Simulation summary

Co-Ni-In compound CoNiIn12 in I4/mmm, no. 139 | r²SCAN | near-Fermi-level density of states (DOS, window half-width ≈ 0.4 eV) 0.527 states/eV per atom
C12H12Br2Cl2AgN2 in P-1, no. 2 | DFT-LDA | near-Fermi-level density of states (DOS, window half-width ≈ 0.4 eV) 0.091 states/eV per atom
U-Ru-Al compound U2Ru3Al in P63/mmc, no. 194 | OFR2 | near-Fermi-level density of states (DOS, window half-width ≈ 0.4 eV) 1.583 states/eV per atom
hafnium zirconium titanium arsenide (HfZrTi2As2) in I4mm, no. 107 | r²SCAN | near-Fermi-level density of states (DOS, window half-width ≈ 0.4 eV) 0.536 states/eV per atom
BeTl2PbTe4 in Fmm2, on the lattice of BeTl2GeTe4 | r²SCAN | near-Fermi-level density of states (DOS, window half-width ≈ 0.4 eV) 0.305 states/eV per atom
Cr-Co compound CrCo2 in Pnma, no. 62 | HSE | near-Fermi-level density of states (DOS, window half-width ≈ 0.4 eV) 0.502 states/eV per atom
Au2AgPd7Sn2 in Cm | HSE | near-Fermi-level density of states (DOS, window half-width ≈ 0.4 eV) 0.297 states/eV per atom
Ga3In3PSb5 in Pmm2, no. 25, -1.2% (001) biaxial strain | TM | near-Fermi-level density of states (DOS, window half-width ≈ 0.4 eV) 0.402 states/eV per atom
Au-Al compound Au5Al2 in C2/c, no. 15, in the Cd5Al2 lattice | MGGAC | near-Fermi-level density of states (DOS, window half-width ≈ 0.4 eV) 0.332 states/eV per atom
magnesium copper zinc phosphide (Mg3Cu2Zn2P4) in P-3m1, no. 164 | AM05 | near-Fermi-level density of states (DOS, window half-width ≈ 0.4 eV) 0.065 states/eV per atom
Ru-Co-Ni-Zn compound Ru2Co11NiZn2 in I4/mmm, no. 139, -1% (001) biaxial strain | GGA-PBEsol | near-Fermi-level density of states (DOS, window half-width ≈ 0.4 eV) 1.543 states/eV per atom | spin polarisation of the electronic states near the Fermi level -25.97 % | maximum local spin moment 1.410 μB | total energy per atom referenced to zero strain 1.889 meV atom⁻¹ | half-trace of the in-plane stress tensor (compression negative) -2.757 GPa
Hf3Se5Te3Ti in P3m1, no. 156, ε_[1-100] = +2.4%, uniaxial | rev-vdW-DF2 | near-Fermi-level density of states (DOS, window half-width ≈ 0.4 eV) 0.320 states/eV per atom | total energy per atom referenced to zero strain 4.286 meV atom⁻¹ | stress along the uniaxial loading direction (positive for tension) 2.229 GPa
tungsten tin selenide (W3SnSe8) in P-6m2, no. 187 | GFN1-xTB (tight binding) (remark: doubtful: it relaxed to a cell whose proportions differ from the given one's by over 8%) | near-Fermi-level density of states (DOS, window half-width ≈ 0.4 eV) 0.147 states/eV per atom
SeSn2TaTe7V in Pm, no. 6 | r2SCAN+rVV10 | near-Fermi-level density of states (DOS, window half-width ≈ 0.4 eV) 0.465 states/eV per atom
Zn2PSb3 in Cmc21 | r²SCAN | near-Fermi-level density of states (DOS, window half-width ≈ 0.4 eV) 0.163 states/eV per atom
tantalum nickel oxide (Ta3NiO8) in Cm, no. 8 | DFT-LDA | near-Fermi-level density of states (DOS, window half-width ≈ 0.4 eV) 0.262 states/eV per atom | spin polarisation of the electronic states near the Fermi level -63.04 % | maximum local spin moment 1.409 μB
aluminum yttrium nitride (Al9Y3N2) in P-3m1, no. 164 | r2SCAN+D3(BJ) | near-Fermi-level density of states (DOS, window half-width ≈ 0.4 eV) 0.419 states/eV per atom
Sb3Sc3TeY in Amm2, no. 38 | vdW-DF-cx | near-Fermi-level density of states (DOS, window half-width ≈ 0.4 eV) 0.363 states/eV per atom
ordered Ta1.5Nb0.5Ru in C2/m, no. 12 | GGA-PBEsol | near-Fermi-level density of states (DOS, window half-width ≈ 0.4 eV) 0.795 states/eV per atom | highest Gamma-point phonon wavenumber of the calculated cell 237.3 cm^-1 | energy per atom referenced to the Amm2 atomic arrangement -0.556 meV atom⁻¹
lutetium scandium niobium silicide (LuScNb2Si2) in Ima2, no. 46 | GGA-PBEsol | near-Fermi-level density of states (DOS, window half-width ≈ 0.4 eV) 0.722 states/eV per atom | isotropic shear modulus μ (Hill approximation) 60.75 GPa | Young's modulus (Voigt–Reuss–Hill average) 156.4 GPa | highest Gamma-point phonon wavenumber of the calculated cell 337.0 cm^-1 | isotropic Poisson ratio (VRH) 0.287 | longitudinal wave speed cL in a polycrystal 5.438 km/s
W2Re3S6Se4 in Cm, at 4 GPa | HLE17 | near-Fermi-level density of states (DOS, window half-width ≈ 0.4 eV) 0.374 states/eV per atom
lanthanum indium telluride (La4In5Te13) in Pbam, no. 55 | v2-sregTM | near-Fermi-level density of states (DOS, window half-width ≈ 0.4 eV) 0.189 states/eV per atom
As4SSc6Se in C2, no. 5 | LAK | near-Fermi-level density of states (DOS, window half-width ≈ 0.4 eV) 0.322 states/eV per atom
Ba-Pb compound BaPb3 in R-3m, no. 166 | GGA-PBEsol | near-Fermi-level density of states (DOS, window half-width ≈ 0.4 eV) 0.513 states/eV per atom